Within MGGAC, TaNbInGe (P-3m1, No. 164) is found to have a calculated E_gap of 0.00 eV. Within r2SCAN+rVV10+SOC, HfNb3C2P2 (P3m1, No. 156) is found to have an E_form of -1.04 eV/atom. Within DFT (PBEsol), NaLi2AgI4 (Ama2, No. 40) is found to have a polycrystalline longitudinal sound velocity of 2.356 km s⁻¹, a shear sound speed (polycrystalline) of 0.940 km s⁻¹ and a Debye temperature derived from elastic moduli of 97.12 K. Mg4MnCd3S4Te4 (Cm, No. 8) (under uniaxial strain of +1.5% in the [010] direction) was studied in DFT (PBEsol), where its net spin moment equals 0.31 μ_B/atom. Cs4KCuO2Se (P4/mmm) was studied in r2SCAN meta-GGA, where its Voigt–Reuss–Hill shear modulus equals 8.14 GPa, its Young's modulus E in the Hill approximation equals 21.72 GPa, its stiffness matrix element C11 equals 38.30 GPa, its stiffness matrix element C12 equals 9.71 GPa and its stiffness matrix element C13 equals 13.38 GPa. Within rVV10, Y4SeS2 (R-3m, No. 166) is found to have a lowest optical phonon frequency at Γ (imaginary shown as negative) of 66.41 cm^-1. MgPbP2 (I-42d, No. 122) (under uniaxial strain of +0.8% in the [001] direction) was studied in GLLB-SC, where its CBM effective mass equals 0.12 mₑ. Within r2SCAN meta-GGA, Fr4NaAg3S4 (C2/m, No. 12) is found to have an atomic volume of 35.7 Å^3/atom.